Computed values

Q: What does r²SCAN+rVV10 give for an isolated O adatom on a freestanding 2H-phase WSe₂ monolayer biaxially stretched by 2% (remark: the same atoms are lower as another defect; not checked against measurements)?
A: The formation energy when neutral (from O2 gas) is 0.39 eV.